Computed values

In2SeS2 [#164], Se vacancy (VSe), optimal growth conditions for forming the defect | r2SCAN+rVV10 with HSE06 band edges (remark: further charges may be stable; By its imaginary polar vibration the perfect crystal would distort at 0 K, and these numbers are for the undistorted form) | defect formation energy at the valence band maximum (q = +2): -2.08 eV | defect formation energy at the valence band maximum (q = +1): -1.03 eV | defect formation energy at the valence band maximum (q = 0): 0.03 eV
AlGaSr2Se5 [#36], Se vacancy (VSe), 4a site, fractional coordinates 0, 0.28, 0.02, growth limit where the defect forms most readily | r2SCAN+rVV10 with HSE06 band edges | defect formation energy at the valence band maximum (q = +2): -0.82 eV | defect formation energy at the valence band maximum (q = 0): 2.68 eV
antimonselite (Sb2Se3), Sb interstitial (Sb_i), optimal growth conditions for forming the defect | r2SCAN+rVV10 with HSE06 band edges (remark: further charges may be stable; The perfect crystal gains by a distortion that a defect or a carrier set off in another calculation, so it is probably unstable at 0 K, and these numbers are for the undistorted form) | defect formation energy at the valence band maximum (q = +3): 0.68 eV | defect formation energy at the valence band maximum (q = +2): 0.79 eV | defect formation energy at the valence band maximum (q = +1): 0.76 eV | defect formation energy at the valence band maximum (q = 0): 1.51 eV | defect formation energy at the valence band maximum (q = -1): 2.49 eV
BaSrZn2O2Se2 [P3m1], K on Ba's site, in the growth that favours it most | r2SCAN with HSE06 band edges (remark: further charges may be stable) | defect formation energy at the valence band maximum (q = 0): 1.57 eV | defect formation energy at the valence band maximum (q = -1): 2.03 eV